Task: estimate the PBEsol result for a neutral Rb vacancy defect in Mo1 Rb4 S4 (P-43m) (supercell of 36 atoms).
Answer: net spin moment of the cell 7 μB and largest spin moment on one atom 1.243 μB

Q: What does PET-OMat-S (machine-learned potential) give for Hf1 N3 Ti2 (P-3m1)?
A: The shear modulus (Hill average) is 147.2 GPa, the Young's modulus (Hill average) is 369.8 GPa, the elastic constant C11 is 433.9 GPa, the elastic constant C12 is 141.1 GPa, the elastic constant C13 is 174.6 GPa and the elastic constant C33 is 423.1 GPa.

Task: estimate the PET-OMat-S (machine-learned potential) result for a C1 Mo1 W1(010) slab (P2<sub>1</sub>2<sub>1</sub>2) (5.2-Å-thick slab).
Answer: surface energy 2.97 J/m²

Task: estimate the PBE result for Be4 S1 Se3 (P-43m).
Answer: highest zone-centre vibration of the computed cell 612.6 cm⁻¹ and energy of mixing from BeSe and BeS in the F-43m structure 11.61 meV/atom